Simulation summary

| Crystal | Space group | System | Functional | Remark | Result |
|---|---|---|---|---|---|
| bismuth indium sulfide BiInS3 | P21/m | vacancy on the Bi sublattice | hybrid DFT (HSE06) | - | (1+/2+) defect level above the top of the valence band 0.20 eV; (1+/2+) defect level below the bottom of the conduction band 1.77 eV; (1-/1+) defect level above the top of the valence band 1.10 eV; (1-/1+) defect level below the bottom of the conduction band 0.87 eV; (3-/1-) defect level above the top of the valence band 1.17 eV; (3-/1-) defect level below the bottom of the conduction band 0.80 eV |
| barium ruthenium oxide BaRu2O6 | P-31m | - | DFT (r2SCAN) | - | nearest-neighbour bond length d(Ru–O) 1.94 Å; nearest-neighbour bond length d(Ba–O) 2.68 Å |
| PbTi2O6 | C2/m | Pb vacancy, in equilibrium with the phases into which the crystal would decompose | r2SCAN with HSE06 band edges | further charges may be stable | formation energy with the Fermi level at midgap 3.07 eV |
| tetragonal MgO6Sr2W | - | vacancy on the W sublattice | hybrid DFT (HSE06) | - | (6-/2-) defect level above the top of the valence band 2.83 eV; (6-/2-) defect level below the bottom of the conduction band 1.63 eV |
| CuGaSeTe | Cc | N substitutional on Se | DD-RSH-CAM | - | (1-/0) defect level above the top of the valence band 0.04 eV; (1-/0) defect level below the bottom of the conduction band 1.72 eV |
| (0001) NiAs-type CuSn surface | P63/mmc | outermost layer half a layer of Cu, subsurface Sn | DFT (r2SCAN) | - | tensile surface stress τ averaged over in-plane directions 1.5 N/m |
| (110) L12-ordered Au3Cu surface | - | outermost layer half a layer of CuAu, subsurface 2 Au | DFT (r2SCAN) | - | Cu surface-atom displacement along the outward normal, referenced to the slab center -0.43 Å; Au surface-atom displacement along the outward normal, referenced to the slab center -0.30 Å |
| CaGeO5Si | C2/c | Si on the Ge site | r2SCAN with HSE06 band edges | - | ZPL energy for electron capture by the +1 charge state 4.50 eV; reorganization energy for electron capture by the q = +1 defect 1.36 eV; average phonon energy for electron capture in charge state +1 73 meV; Huang–Rhys factor (lower bound) for electron capture in the +1 charge state 18.5; classical barrier for nonradiative electron capture in the +1 charge state 1.81 eV; free-to-bound emission peak (radiative electron capture, initial q = +1) 3.14 eV |
| (001) CuAu-I ordered As2GaIn surface | - | outermost layer half a layer of In, subsurface As, from the bulk band edges | r2SCAN+rVV10 | - | ionization potential 4.5 eV |
| (10-12) CsO12Se2Ta3 surface | P-3m1 | outermost layer O, subsurface O and Se, from the bulk band edges | hybrid DFT (HSE06) | - | ionization potential 8.6 eV |
| Ba2FO3Sc | I4mm | Ba on the Sc site | r2SCAN with HSE06 band edges | further charges may be stable | (1-/0) defect level above the top of the valence band 1.35 eV; (1-/0) defect level below the bottom of the conduction band 3.69 eV |
| zinc-blende GaP | F-43m | pair made of a vacancy on the Ga sublattice and H at an interstitial site | hybrid DFT (HSE06) | v_Ga can rearrange into a lower defect | pair binding energy (> 0 is attractive) for EF at the VBM 1.60 eV; pair binding energy (> 0 is attractive) for EF at midgap 2.84 eV; pair binding energy (> 0 is attractive) for EF at the CBM 0.95 eV; pair binding energy (> 0 is attractive) for neutral defects 3.23 eV |